Crystal  Theory  Remark  Result
orthorhombic Cu3Sn(001) with a rhombohedral Pt3Te4(0001) overlayer  r2SCAN+rVV10  -  interfacial work of separation 0.75 J/m²; shortest interatomic distance across the interface 2.76 Å; junction contact potential 0.15 eV
TiSi-ended Mn5Si3-type pentatitanium trisilicide (10−11)–nickel monoaluminide (110) interface  r2SCAN+rVV10  -  interfacial work of separation 2.87 J/m²; adhesion work (no more than twice the surface energy of the metal) 2.87 J/m²; contact angle θ 64 degrees; separation between the metal and substrate slabs 1.70 Å
P4/mmm MnPt(110) on P3121 Se(10-10)  r2SCAN+rVV10  this method failed a lab check: work of separation  interfacial work of separation 1.75 J/m²
tetragonal barium peroxide (001) with a rhombohedral NaHoS2(10-14) overlayer  r2SCAN+rVV10  -  interfacial work of separation 1.09 J/m²; shortest interatomic distance across the interface 2.25 Å; dipole-induced potential shift at the interface 1.48 eV
cubic cadmium selenide (110) with an orthorhombic molybdenum trioxide (100) overlayer  r2SCAN+rVV10  -  interfacial work of separation 0.23 J/m²; shortest interatomic distance across the interface 2.77 Å; dipole-induced potential shift at the interface 0.94 eV
cubic potassium zinc fluoride (110) with an orthorhombic bismuth indate (100) overlayer  r2SCAN+rVV10  -  interfacial work of separation 1.69 J/m²; shortest interatomic distance across the interface 1.97 Å; dipole-induced potential shift at the interface -0.46 eV
tetragonal cadmium silicon arsenide (110) with a trigonal Co2AlSi2(0001) overlayer  r2SCAN+rVV10  this method failed a lab check: work of separation  interfacial work of separation 1.32 J/m²
trigonal lanthanum oxide (0001) with an orthorhombic AuSn4(001) overlayer  r2SCAN+rVV10  this method failed a lab check: work of separation  interfacial work of separation 0.62 J/m²